Task: estimate the r²SCAN result for Sc2AuN (Cmcm).
Answer: electric field gradient (EFG) V_zz at gold nuclei 20.7 ×10²¹ V/m², (V_xx − V_yy)/V_zz at the Au site 0.29, unsigned quadrupole coupling constant (QCC) of Au 274 MHz and Au NQR frequency ν_NQR (highest line) 139 MHz

Q: What does r²SCAN give for MgPd6Au2 (C2/m)?
A: The unsigned quadrupole coupling constant (QCC) of Au is 80.3 MHz and the Au NQR frequency ν_NQR (highest line) is 40.1 MHz.

Q: What does r²SCAN give for Zr3Ir2Zn3 (P-62m)?
A: The unsigned quadrupole coupling constant (QCC) of Ir is 537 MHz and the Ir NQR frequency ν_NQR (highest line) is 268 MHz.

Task: estimate the r2SCAN + spin-orbit coupling result for LaNi4Cu (Cmmm).
Answer: orbital moment of La for a-axis magnetisation -0.003 μ_B and La orbital moment for magnetization along the b axis -0.002 μ_B

Q: What does r²SCAN give for KNaMnO2 (Cccm)?
A: The minimum spin-wave velocity is 3.8 km/s.

Q: What does r²SCAN give for V3Cr3Ga2 (R32)?
A: The spin-wave stiffness coefficient is 6560 meV Å² and the exchange stiffness is 36 pJ/m.

Task: estimate the r²SCAN result for Y3Mg3Au2Al (P-62m).
Answer: electric field gradient (EFG) V_zz at gold nuclei 18.6 ×10²¹ V/m², (V_xx − V_yy)/V_zz at the Au site 0.00, unsigned quadrupole coupling constant (QCC) of Au 245 MHz and Au NQR frequency ν_NQR (highest line) 123 MHz

Task: estimate the r²SCAN result for NaIr3B2 (P6/mmm).
Answer: electric field gradient (EFG) V_zz at iridium nuclei 16.3 ×10²¹ V/m² and (V_xx − V_yy)/V_zz at the Ir site 0.25

Q: What does r²SCAN give for Au-197 Mossbauer data on Sc3Au2In (P-3m1)?
A: The Au Mössbauer ΔE_Q is 0.17 mm/s, the electric field gradient (EFG) V_zz at gold nuclei is 1.63 ×10²¹ V/m² and the (V_xx − V_yy)/V_zz at the Au site is 0.00.

Q: What does r²SCAN give for Ir-193 Mossbauer data on Y2Ir2Sn (C2/c)?
A: The Ir Mössbauer ΔE_Q is -3.68 mm/s, the electric field gradient (EFG) V_zz at iridium nuclei is -21.1 ×10²¹ V/m² and the (V_xx − V_yy)/V_zz at the Ir site is 0.92.

Task: estimate the r²SCAN result for CeIrH6 (R-3m).
Answer: electric field gradient (EFG) V_zz at iridium nuclei -3.89 ×10²¹ V/m², (V_xx − V_yy)/V_zz at the Ir site 0.00, unsigned quadrupole coupling constant (QCC) of Ir 76.7 MHz and Ir NQR frequency ν_NQR (highest line) 38.3 MHz

Task: estimate the r2SCAN with HSE06 band edges result for a Ta_i center in Bi3TaO7 (P-1) (remark: further charges may be stable).
Answer: (5+/3+) charge transition level above the VBM 2.28 eV, (5+/3+) charge transition level below the CBM 1.44 eV, (3+/+) charge transition level above the VBM 2.66 eV and (3+/+) charge transition level below the CBM 1.07 eV

Q: What does HSE06 + spin-orbit coupling give for holes in Bi(SO4)F (C2/m)?
A: The Seebeck coefficient (1e+18 cm⁻³ doping, 300 K) is 649 μV/K, the Seebeck coefficient (1e+19 cm⁻³ doping, 300 K) is 451 μV/K, the Seebeck coefficient (1e+20 cm⁻³ doping, 300 K) is 255 μV/K and the Seebeck coefficient (1e+21 cm⁻³ doping, 300 K) is 79 μV/K.

Task: estimate the r2SCAN + spin-orbit coupling result for FeCo2InC (P4/mmm).
Answer: m_L(Fe) with spins along the c direction 0.064 μ_B, m_L(Co) with spins along the c direction 0.029 μ_B, m_L(In) with spins along the c direction -0.002 μ_B, orbital moment of Fe for a-axis magnetisation 0.025 μ_B and orbital moment of In for a-axis magnetisation -0.002 μ_B

Q: What does r²SCAN give for Ba2GeSi3O10 (P21)?
A: The square root of the per-axis mean-square displacement (MSD) of Ba at 0 K is 0.039 Å, the square root of the per-axis mean-square displacement (MSD) of Ge at 0 K is 0.037 Å, the square root of the per-axis mean-square displacement (MSD) of Si at 0 K is 0.043 Å and the square root of the per-axis mean-square displacement (MSD) of O at 0 K is 0.062 Å.

Q: What does r²SCAN give for melt-quenched amorphous Te0.54Se0.37Sb0.09?
A: The static dielectric constant ε_0 is 28.227.